DFT results

TASK gives interstitial H near the interface of SiO2 on Si0.75Ge0.25(001) strained to Si (5.6 Å into the amorphous SiO2 from interface 1, bonded to 1 O at charge +1, bonded to 1 Si at charge -1) (remark: one site in one model; one charge is only metastable; the same calculation in HSE06 missed its lab check) a transition level above valence band of Si0.75Ge0.25 (+1/0) of 0.94 eV.
r2SCAN predicts that a near-interface Si vacancy in a pseudomorphic Si0.75Ge0.25/Si(001) heterostructure (Si0.75Ge0.25 side of interface 1, d = 0.7 Å, NN = 1 Ge + 3 Si) (remark: one site in one model; one charge is only metastable; the same calculation in HSE06 missed its lab check) has a transition level above valence band of Si0.75Ge0.25 (+2/+1) of -0.26 eV and a transition level above valence band of Si0.75Ge0.25 (+1/0) of -0.21 eV.
HSE06 predicts that a Si dangling bond backed by two Si and one Ge near the interface of the HfO2/SiO2 stack on Si0.75Ge0.25(001) strained to Si (Si0.75Ge0.25 side, 0.5 Å from interface 1, i.e. the upper (001) face of Si0.75Ge0.25 meeting SiO2) (remark: one site in one model; one charge is only metastable; this method failed its lab check on Si and SiC) has a transition level above valence band of Si0.75Ge0.25 (+1/0) of -0.08 eV, a transition level below conduction band of Si0.75Ge0.25 (+1/0) of 1.00 eV, a transition level above valence band of amorphous SiO2 (+1/0) of 4.13 eV, a transition level below conduction band of amorphous SiO2 (+1/0) of 3.34 eV, a transition level above valence band of amorphous HfO2 (+1/0) of 3.37 eV and a transition level below conduction band of amorphous HfO2 (+1/0) of 2.18 eV.